DFT results

compound; symmetry; case; functional; remark; result; observed
Hg4SSe2Te; P2/m; -; HISS; -; V/N 23.7 Å^3/atom; -
TiBiS2 (titanium bismuth sulfide); P-6m2, hexagonal; at the lattice parameters of TiBiSe2; DFT (r2SCAN); -; "nearest-neighbor distance averaged over all atoms 2.652 Å; average distance from the S site to its 3 nearest neighbors 2.525 Å"; -
Au2In2BiSb (gold indium bismuth antimonide); R3m, rhombohedral; -; SevenNet-l3i5 (machine-learned potential); without LO-TO splitting; highest-frequency Γ mode without LO–TO splitting 119 1/cm; -
Fe3Ge; Pm-3m; -1.6% biaxial strain in the (001) plane; DFT (r2SCAN); -; magnetic moment 1.95 Bohr magnetons per atom; unstrained Fe3Ge (cubic L1_2 (ε1), Pm-3m): saturation moment per atom = 1.65 μB (0 K)
Cd5SSe4; I-4m2; -; DFT-PBEsol; -; "elastic stiffness coefficient c13 47.68 GPa; elastic stiffness coefficient c33 64.79 GPa; elastic stiffness coefficient c44 22.87 GPa; Poisson's ratio (Hill) 0.366; polycrystalline longitudinal sound velocity 3.686 km s⁻¹; S-wave velocity of the polycrystalline material 1.694 km s⁻¹"; -
Zr3Pd intermetallic; Pm-3n, cubic; -; hybrid DFT (HSE06); doubtful: it includes the strain energy of another functional's geometry; E_form -0.32 eV/atom; -
Ta10PdPt intermetallic; C2/m, monoclinic; -; PET-OMAD-S (machine-learned potential); doubtful: the cell and its end members may not have kept one structure; mixing energy relative to Ta5Pd and Ta5Pt in the Cmmm structure -2.569 meV per atom; -
Ga2CuAsSe2; I-4m2, tetragonal; -; evGW0@r²SCAN; -; calculated electronic band gap 0.53 eV; -
Cs2MoO2S2; C2/c; -2.4% biaxial strain in the (001) plane; DFT (r2SCAN); -; "unit cell dimension a 11.69 Å; b-axis lattice constant 7.547 Å; c-axis lattice parameter 10.12 Å; crystallographic density D_x 3.856 g/cc; nearest-neighbor distance averaged over all atoms 2.254 Å; min. Cs–1NN distance 3.048 Å"; -
α-Ga2O3; -; +3% uniaxial deformation along [1-100]; DFT-PBEsol; -; "energy difference ΔE with respect to the unstrained lattice 7.075 meV per atom; σ (uniaxial, tension positive) 7.617 GPa"; -
BaO (barium oxide); F-43m, cubic; -; rigid-ion Morse (force field); -; V/N 28.6 Å^3/atom; -
SrAgI2Br; C2; -; DD-RSH-CAM; -; calculated electronic band gap 4.70 eV; -
Ba4Te3O; Pm-3m, cubic; -; DFT-PBEsol; -; "hole effective mass m_h* harmonically averaged over directions 1.146 mₑ; Hill-averaged shear modulus G_H 19.98 GPa; polycrystalline Young's modulus (Hill) 50.32 GPa; elastic stiffness coefficient c11 83.28 GPa; elastic stiffness coefficient c12 10.69 GPa"; -
V6ZnAu intermetallic; Pm-3, cubic; -; optB88-vdW; -; magnetic moment 0.28 Bohr magnetons per atom; -
SrRu2GeP; I4mm; -; hybrid DFT (HSE06); -; V/N 18.2 Å^3/atom; -
HgAgCuGeSe3Te; P1, triclinic; -; PET-OMAD-S (machine-learned potential); -; V/N 25.5 Å^3/atom; -